crystal & symmetry & case & functional & result & lab value \\
\hline
orthorhombic BeMg$_2$O$_3$ & #62 & - & r2SCAN meta-GGA & mean atomic volume 8.8 A^3/atom & - \\
MnWO3(SeO4) & P21/c & - & r²SCAN+U+rVV10 & E$_f$ -1.63 eV atom⁻¹ & - \\
monoclinic Pt$_2$K$_4$Rb$_5$C$_4$I$_5$ & #5 & - & r²SCAN+rVV10 & bulk modulus B 23 GPa & - \\
monoclinic RhMnBiSe$_4$ & #14 & - & r²SCAN+rVV10 & E$_f$ -0.54 eV atom⁻¹ & - \\
(102)-oriented monoclinic Co$_2$GeSi surface & #4 & treated as non-magnetic & r2SCAN meta-GGA & work function φ 4.74 eV & - \\
tetragonal Al$_2$GaCo$_2$Mn$_2$SrAs & #99 & - & r2SCAN meta-GGA & mass density 5.79 g/cm3; cohesive energy (E$_{coh}$) 3.83 eV atom⁻¹; electronic density of states at the Fermi level N(E$_F$) 0.30 per eV per atom & - \\
orthorhombic ZnO & #65 & - & r2SCAN meta-GGA & E$_f$ -1.48 eV atom⁻¹ & ZnO (zincite, P63mc): formation enthalpy = -348.3 kJ/mol, or -1.805 eV/atom (298 K) \\
(111)-oriented tetragonal Co$_2$Cu$_3$Se$_4$ surface & #111 & - & r2SCAN meta-GGA & surface energy per unit area 0.39 J/m² & - \\